First-principles data

When Cs3CuO2 (#92) is calculated with r2SCAN+U, the density is 5.00 g/cm³.
When RaBaSrPbTe4 (#51) is calculated with r2SCAN+rVV10, the density is 6.01 g/cm³ and the cohesive energy is 4.00 eV/atom.
When Cu2HgSiSe4 (I-42m) is calculated with DFT-r2SCAN, the density is 6.20 g/cm³, the energy above competing phases is -5 meV/atom and the cohesive energy is 3.23 eV/atom. As measured, Cu2HgSiSe4 (wurtz-stannite, Pmn21) has a density of 6.248 g/cm³ (300 K, X-ray).
We ran DFT-r2SCAN on LiZrSe2 (I41/amd) and found that its density is 5.34 g/cm³, its energy above competing phases is 75 meV/atom, its cohesive energy is 4.58 eV/atom and its states at Fermi level is 0.33 per eV per atom.
We ran DFT-PBEsol on CaIrSi2P (#107) and found that its density is 6.33 g/cm³, its energy above competing phases is 67 meV/atom and its states at Fermi level is 0.23 per eV per atom.
We ran r2SCAN+rVV10 on GaSiSe (#166) and found that its density is 4.22 g/cm³, its energy above competing phases is 4 meV/atom and its cohesive energy is 3.96 eV/atom.
We ran DFT-r2SCAN on K2TaWO6 (#225) and found that its density is 7.23 g/cm³, its energy above competing phases is 14 meV/atom, its cohesive energy is 6.07 eV/atom and its states at Fermi level is 0.17 per eV per atom.
We ran r2SCAN+rVV10 on Pr4InTe3 (Pm-3m) and found that its density is 6.75 g/cm³ and its states at Fermi level is 0.32 per eV per atom.
We ran r2SCAN+U on NiGeSi2O7 (#1) and found that its density is 4.44 g/cm³ and its energy above competing phases is 70 meV/atom.
When NaWO2N (#15) is calculated with r2SCAN+rVV10, the density is 5.74 g/cm³, the energy above competing phases is 66 meV/atom and the cohesive energy is 5.75 eV/atom.
We ran r2SCAN+rVV10 on NaAc3GeTe3 (#221) and found that its density is 6.65 g/cm³, its energy above competing phases is 6 meV/atom, its cohesive energy is 4.57 eV/atom and its states at Fermi level is 0.05 per eV per atom.
We ran DFT-r2SCAN on HgSnF6 (#2) and found that its density is 6.72 g/cm³, its energy above competing phases is 12 meV/atom and its cohesive energy is 3.41 eV/atom.
We ran DFT-r2SCAN on calcite-type ScBO3 (R-3c) and found that its density is 3.44 g/cm³, its energy above competing phases is -18 meV/atom and its cohesive energy is 7.02 eV/atom. When it is measured, the density is 3.45 g/cm³ (calcite type).
When Ca3Mg6SnGeSi3 (#173) is calculated with DFT-r2SCAN, the density is 2.86 g/cm³, the energy above competing phases is 31 meV/atom and the cohesive energy is 3.11 eV/atom.
We ran r2SCAN+rVV10 on pavonite (AgBi3S5) and found that its density is 6.76 g/cm³ and its cohesive energy is 3.31 eV/atom. Measurements on it find a density of 6.8 g/cm³ (pavonite, calculated from X-ray cell).
We ran DFT-r2SCAN on FeGeS (#31) and found that its density is 6.33 g/cm³, its energy above competing phases is 162 meV/atom and its cohesive energy is 4.04 eV/atom.